Calculated properties

Formula	Symmetry	Case	lab value	Functional	Remark	Result
CuHg2Be2GaTe6	P21	-	-	r²SCAN+rVV10	-	formation energy per atom -0.28 eV atom⁻¹
LiTiSi	P63/mmc	-	-	r²SCAN	-	net spin moment 0.00 Bohr magnetons per atom
BaMn4FeGeAs2	P4/mmm	-	-	r²SCAN	the magnetic order is undecided	net spin moment 0.31 Bohr magnetons per atom
monoclinic CsMo3RbSb3Se3Tc3	P2_1/m, no. 11	-	-	r²SCAN+rVV10	-	shear modulus G 16 GPa; modulus of elasticity in tension 41 GPa
triclinic FGdI8O23Sn	P1, no. 1	-	-	r²SCAN+rVV10	-	formation energy per atom -0.76 eV atom⁻¹
orthorhombic NaOH·H2O	Pbca, no. 61	-	-	HSE06	-	computed bandgap 6.25 eV
triclinic PdSe4Te8Zn11	P1, no. 1	-	-	r²SCAN+rVV10	-	shear modulus G 20 GPa; modulus of elasticity in tension 54 GPa
CaZrO3	R3c	-	CaZrO3 (perovskite type, Pnma): density 4.621 g/cm³ (X-ray cell volume)	HSE06	-	computed min. direct gap 6.20 eV; crystallographic density Dx 4.52 g/cc; energy above the convex hull of competing phases 9 meV per atom
orthorhombic Hf3O7Sn	Pca2_1, no. 29	-	-	r²SCAN	-	crystallographic density Dx 9.39 g/cc; energy above the convex hull of competing phases 36 meV per atom; crystal binding energy relative to isolated atoms 7.17 eV atom⁻¹
rhombohedral O8Pa3Tl	R-3m, no. 166	-	-	PBEsol	-	net spin moment 0.00 Bohr magnetons per atom
tetragonal AlGaK2Te4	I-42m, no. 121	(110) slab	-	r²SCAN+rVV10	-	γ_surf 0.30 J/m^2
monoclinic C18GeSi17	Cm, no. 8	-	-	HSE06+D3	-	computed bandgap 3.21 eV
orthorhombic MgO5V2	Cmcm, no. 63	-	-	r²SCAN+U	-	net spin moment 0.00 Bohr magnetons per atom
hexagonal Ni2Sn	P6_3/mmc, no. 194	(21-31) slab, no spin	-	r²SCAN	-	WF 4.55 eV
triclinic ordered Hf0.25Ti0.75O2	P-1, no. 2	-	-	r²SCAN+rVV10	-	mean atomic volume 10.1 Å³ per atom
rhombohedral In4Pt3Sn	R-3m, no. 166	-	-	r²SCAN+rVV10	-	net spin moment 0.00 Bohr magnetons per atom
cubic Pd3Sb4Zr3	I-43d, no. 220	-	-	r²SCAN	-	crystallographic density Dx 8.58 g/cc; energy above the convex hull of competing phases 58 meV per atom; crystal binding energy relative to isolated atoms 4.71 eV atom⁻¹
orthorhombic GaGeRhYb	Pnma, no. 62	(001) slab	-	r²SCAN	on (001), nearest to Ga and Yb	ΔE‡_diss from H2(g) (r²SCAN) 0.08 eV; energy barrier for H2 dissociation from the molecularly adsorbed state (r²SCAN) 0.24 eV; ETS for H2 dissociation in r2SCAN 0.08 eV
WMoO6	P21/m	(100) surface	-	r²SCAN+rVV10	-	VBM depth below vacuum (semi-local functional) 8.73 eV; CBM depth below vacuum (semi-local functional) 7.11 eV
orthorhombic F12KNa3O4Sn4	Pmc2_1, no. 26	-	-	HSE06	-	net spin moment 0.00 Bohr magnetons per atom
rhombohedral As4Co3NiTe4	R3, no. 146	-	-	r²SCAN	-	mean atomic volume 18.1 Å³ per atom
chalcostibite CuS2Sb	Pnma, no. 62	-	formation enthalpy -119 kJ/mol (298 K, EMF)	rev-vdW-DF2	-	formation energy per atom -0.30 eV atom⁻¹
ZnGeO3	P3112	-	-	HSE06	-	smallest vertical energy difference, up to 5 eV, between the electron band and the next band near the conduction band edge in HSE06 1.12 eV
tetragonal AlO8Ti3	P-4m2, no. 115	-	-	r²SCAN+U	the magnetic order is undecided	net spin moment 0.08 Bohr magnetons per atom